First-principles data

formula & space group & case & method & result \\
\hline
Mg$_2$Pd$_9$In & P4/mmm & Al on the In site ($\mathrm{Al_{In}}$), substitution level 1/4 & DFT (r2SCAN) & substitution energy -0.48 eV \\
Y3PdCu2 & P4/mmm & (110) surface, 4.9 Å film & DFT (PBEsol) & density of states within about 0.2 eV of the Fermi level 0.928 states/eV per atom \\